Calculated properties

Within rMGGAC, ordered Na0.5Li1.5Se (P-4m2, tetragonal) is found to have a hole effective mass mh* harmonically averaged over directions of 0.825 mₑ.
VFe2Ni (R-3m) was studied in r2SCAN (remark: doubtful), where its formation enthalpy equals 0.10 eV per atom.
Within r2SCAN, Li3H3ICl2Br3 (Cm) is found to have a calculated density of 2.626 g/cc, a mean nearest-neighbour distance of 1.936 Å, a lattice parameter a of 7.196 Å, a b lattice parameter of 12.57 Å, a c lattice constant of 7.364 Å and a β (conventional cell) of 118.9 °.
In2AlP2As (Cm, monoclinic) (at 0.5 GPa) was studied in r2SCAN, where its calculated Eg equals 1.34 eV.
Cu2CdPbO2Te2 (Fmm2, orthorhombic) (at 2 GPa) was studied in PBEsol, where its density of states within about 0.2 eV of the Fermi energy equals 0.320 states/eV per atom.
Within MS-PBEl, Fr2KSbH2F4 (I4/mmm, tetragonal) is found to have a cell volume per atom of 23.4 Å³/atom.
ScI3 (R-3, rhombohedral) (-3% (0001) biaxial strain) was studied in rVV10 (remark: without LO-TO splitting), where its highest-frequency Γ mode without LO–TO splitting equals 254 cm^-1.
Within HSE06, ordered Sr0.5Ca0.5Co2Ge2 (Cmmm, orthorhombic) is found to have a cell volume per atom of 16.5 Å³/atom.